Computed values

When Ge₅SiN₈ (I4̄, tetragonal) is calculated with GGA-PBE (remark: without LO-TO splitting), the top zone-centre optical mode is 843 1/cm.

Experiment gives Cu (Fm-3m) a = 3.61 Å (fcc, 298 K) and a density of 8.9 g/cm³ (fcc, 298 K). We ran GGA-PBEsol on fcc Cu and found that its cell length a is 3.571 angstrom, its ρ_calc is 9.267 g/cm3 and its average nearest-neighbor distance is 2.525 angstrom.

We ran GGA-PBEsol on B2 AuZn (remark: without LO-TO splitting) and found that its top zone-centre optical mode is 144 1/cm.

When a sheet of MnI₂ is calculated with GGA-PBE (remark: not the ground state), the EA is 4.33 eV.